First-principles data

| compound | symmetry | functional | remark | result |
|---|---|---|---|---|
| Co₂FeV | R-3m, No. 166 | r2SCAN | - | mean V Bader volume 9.4 Å³; mean Fe Bader volume 11.9 Å³; mean Co Bader volume 11.9 Å³ |
| Hf₂Ru₃Sc | P4/mmm, No. 123 | r2SCAN | - | plasma frequency 5.41 eV; rms Fermi velocity ⟨v_F²⟩^(1/2) 7.97 ×10⁵ m/s; ρ·λ 13.9 ×10⁻¹⁶ Ω m²; min. plasma freq. 5.31 eV; largest principal plasma frequency 5.46 eV; resistivity scaling figure of merit ρλ for the best axis 13.6 ×10⁻¹⁶ Ω m² |
| SrRh4Bi12 | Im-3 | r2SCAN+rVV10 | - | spectral position of the reflectivity minimum 390 nm; dip reflectance 53 % |
| DyHoNa₂S₄ | P2/m, No. 10 | r2SCAN | 4f levels left out | convex hull distance ΔE_hull 0.0 meV atom⁻¹; density 4.64 g/cm³ |
| AlPdRuSc | Pmmm, No. 47 | r2SCAN | - | electric field gradient (EFG) Vzz at aluminum nuclei -1.59 ×10²¹ V/m²; ηQ(Al) 0.34; magnitude of e²qQ/h at the Al site 5.64 MHz; highest NQR transition frequency for Al 1.66 MHz |
| Sc6Bi2Sb3Te | C2/m | r2SCAN+rVV10 | - | calculated band gap 0.00 eV |
| Cl₆PbSr₂ | P4₂/mnm, No. 136 | r2SCAN shifted to the HSE06 gap + SOC | - | n(0) 1.75; ion-clamped dielectric constant 3.05; real part of the complex refractive index at 589 nm 1.79; birefringence Δn at long wavelengths 0.044; birefringence at a wavelength of 589 nm 0.047; Abbe number Vd 26 |
| Cu₂K₂Te₄V | C222, No. 21 | HSE06 | - | calculated band gap in one spin channel 1.86 eV |
| Sr2AgGaN | P21/m | r2SCAN | - | electric field gradient (EFG) Vzz at silver nuclei 11.0 ×10²¹ V/m²; ηQ(Ag) 0.30; electric field gradient (EFG) Vzz at gallium nuclei -18.2 ×10²¹ V/m²; ηQ(Ga) 0.30; magnitude of e²qQ/h at the Ga site 75.2 MHz; highest NQR transition frequency for Ga 38.2 MHz |
| Rb₂Se₄SnU | P2/m, No. 10 | r2SCAN+rVV10 shifted to the HSE06 gap | - | n(0) 2.52; ion-clamped dielectric constant 6.37; real part of the complex refractive index at 589 nm 2.96; birefringence Δn at long wavelengths 0.351; birefringence at a wavelength of 589 nm 0.717; optical absorption edge at 1 μm⁻¹ (direct transitions only) 2.01 eV |
| Br₆CoV | C2/m, No. 12 | r2SCAN+U+rVV10 | - | magnitude of e²qQ/h at the V site 10.2 MHz; highest NQR transition frequency for V 2.07 MHz |
| AgS₃TlU | Cmcm, No. 63 | r2SCAN+rVV10 | - | 6s orbital population per Tl atom (occupied states) 1.9; normalized first moment of the occupied Tl 6s projected density of states about the VBM -5.14 eV; 6p orbital population per Tl atom (occupied states) 0.9; 4d orbital population per Ag atom (occupied states) 9.7; normalized first moment of the occupied Ag 4d projected density of states about the VBM -4.77 eV; 6d orbital population per U atom (occupied states) 2.4 |
| Be₃F₉TlZn | P-6c2, No. 188 | r2SCAN shifted to the HSE06 gap | - | optical absorption edge at 1 μm⁻¹ (direct transitions only) 6.53 eV; calculated blueshift of the absorption onset from the bandgap 0.08 eV; optical absorption edge at 10 μm⁻¹ (direct transitions only) 6.63 eV; absorption coefficient at 589 nm from direct transitions 0.00 per μm; ideal PCE at 0.5 μm absorber thickness (direct transitions only) 0.0 % |
| Ag₃Co(NH₃)₂(CN)₆ | C2/c, No. 15 | r2SCAN+rVV10 | - | mean net atomic charge of Ag from Bader analysis 0.63 e; mean net atomic charge of Co from Bader analysis 1.01 e; mean net atomic charge of C from Bader analysis 0.90 e; mean net atomic charge of N from Bader analysis -1.36 e; mean net atomic charge of H from Bader analysis 0.44 e |
| Bi₂S₈Sn₃ | C2/m, No. 12 | r2SCAN + SOC | - | valence-band spin splitting 0.00 meV; VB spin-splitting coefficient α 0.00 eV Å; conduction-band spin splitting Δc 0.00 meV; spin-splitting strength α in the conduction band 0.00 eV Å |
| KPaRb₂S₄ | P2/m, No. 10 | r2SCAN+rVV10 | - | normalized first moment of the occupied Pa 5f projected density of states about the VBM -0.98 eV; 3p orbital population per S atom (occupied states) 4.8; normalized first moment of the occupied S 3p projected density of states about the VBM -1.38 eV |